First-principles data

When trigonal Zn₃Ni₈Zr [No. 156] is calculated with r²SCAN, the zz component of the Zr electric-field-gradient tensor in its principal axis system is -1.94 ×10²¹ V/m², the asymmetry parameter of the electric field gradient at Zr is 0.00, the magnitude of the Zr quadrupole coupling constant is 8.27 MHz and the highest Zr NQR frequency is 2.48 MHz.